Computed values

Cs2Na2STe in P4mm | HLE17 (remark: doubtful) | hole conductivity effective mass (directional harmonic mean) 1.484 mₑ
Ba₃InO₄F in I4/mcm | r2SCAN (remark: doubtful) | hole conductivity effective mass (directional harmonic mean) 2.437 mₑ